First-principles data

Crystal  Case  Functional  Remark  Activation barrier (from the adsorbed state) [eV]  Transition-state energy (relative to the separated reactants) [eV]
methylated amorphous SiO2 (a model of SiOCH), with 2.8 Si-CH3 and 1.4 OH per nm², carrying the product of O-H* + Ru(PhEt)(Et-chd) → O-Ru(PhEt)(Et-chd·H)*  reaction Ru(PhEt)(Et-chd·H)* + H2 → RuH(PhEt)* + Et-chd·H2, 1.45 nm² cell  HSE06-D3(BJ)//r2SCAN+rVV10  not checked against measurements; a higher saddle may lie on the way; a lower path may exist; an unconfirmed saddle; its electronic state is in doubt; one patch of a glass that a learned potential made; the slab may have a lower form  1.32  1.25